## Zn2SiO4 (space group R-3, No. 148), (11-20) facet, half a plane of O termination above 2 O and Zn2Si, from the bulk band edges
r2SCAN meta-GGA results
electron affinity: 4.5 eV

## cadmium sulfide (CdS) (space group R3m, No. 160), (11-20) facet, CdS termination above CdS, from the bulk band edges
r²SCAN+rVV10 results
electron affinity: 4.8 eV
expt.: CdS (P63mc): electron affinity = 4.5 eV (n-type)

## sodium aluminum sulfide (Na3AlS3) (space group P2_1/c, No. 14), (001) facet, S termination above Na, from the bulk band edges
HSE06 hybrid DFT results
electron affinity: 1.5 eV

## C4H6ClCuN10 (space group P2/c, No. 13), (100) facet, H termination above N, from the bulk band edges
r²SCAN+rVV10 results
electron affinity: 4.8 eV

## barium gallium oxide (Ba4Ga2O7) (space group P2_1/c, No. 14), (010) facet, Ba termination above Ba2O, from the bulk band edges
r2SCAN meta-GGA results
electron affinity: -0.2 eV

## SrMnO(BO3) (space group Pnma, No. 62), (100) facet, O termination above B, from the bulk band edges
r²SCAN+U results
electron affinity: 3.6 eV

## PtSi3P2 (space group P1, No. 1), (014) facet, PtSi3P2 termination above PtSi3P2, from the bulk band edges
r2SCAN meta-GGA results
electron affinity: 4.6 eV

## CuGa2AsSe2 (space group I-4m2, No. 119), (001) facet, half a plane of Cu termination above Se, from the bulk band edges
HSE06 hybrid DFT results
electron affinity: 4.3 eV

## stibivanite-2O (VSb2O5), (011) facet, O termination above Sb, O and VO, from the bulk band edges
HSE06 hybrid DFT results
electron affinity: 2.8 eV

## strontium vanadium oxide (Sr2V2O7) (space group C2/m, No. 12), (010) facet, Sr termination above 2 O, from the bulk band edges
r2SCAN meta-GGA results
electron affinity: 1.8 eV

## LaSb5O12 (space group R-3m, No. 166), (01-12) facet, SbO3 termination above O, from the bulk band edges
HSE06 hybrid DFT results
electron affinity: 2.9 eV

## potassium sodium aluminum phosphide (K2NaAlP2) (space group Ibam, No. 72), (011) facet, P termination above K, from the bulk band edges
HSE06 hybrid DFT results
electron affinity: 1.7 eV